Computed values

According to the learned potential PET-OMat (on structures that it relaxed and DFT didn't), Ca<sub>2</sub>Ir<sub>2</sub>I (space group P-6m2) (ion: I, by: vacancy) has an E<sub>m</sub> for I vacancy migration (ML potential) of 0.49 eV.